First-principles data

HSE gives Be2Zn3S4Te [R3m, No. 160] a theoretical band-gap energy of 2.37 eV.
HSE gives Ba3NiRu2Ir3As6 [F222] (+2.4% biaxial strain in the (100) plane) a theoretical band-gap energy of 0.00 eV.
GGA-PBEsol predicts that Hf3SnO8 [P-4m2, No. 115] has a theoretical band-gap energy of 2.56 eV.
r2SCANh predicts that C44H34N2S6 [P-1] has a theoretical band-gap energy of 0.37 eV.
r2SCAN+rVV10 gives Ga4AlN2As3 [R3m, No. 160] a theoretical band-gap energy of 0.00 eV.
HSE gives W2Ru5 [R-3m] a theoretical band-gap energy of 0.00 eV.
HSE gives HfSiTe [P4/nmm, No. 129] (lattice fixed to that of HfSiSe) a theoretical band-gap energy of 0.00 eV.
MS-PBEl gives CaB2Se4 [Cccm, No. 66] a theoretical band-gap energy of 2.02 eV.
r²SCAN predicts that Ag2Cr2SnS6 [C2/m] (C2/m order with 33% unlike pairs) (remark: doubtful: the gap is so narrow that the bands may be crossed or inverted) has a theoretical band-gap energy of 0.05 eV.
HSE gives PdNiInBi [P4mm] a theoretical band-gap energy of 0.00 eV.
HSE predicts that Cs2Hg2S3 [C2/m, No. 12] has a theoretical band-gap energy of 1.54 eV.
GGA-PBEsol predicts that Zn6SSe2Te3 [Pm, No. 6] (biaxially strained by -1.5% in the (001) plane) has a theoretical band-gap energy of 0.89 eV.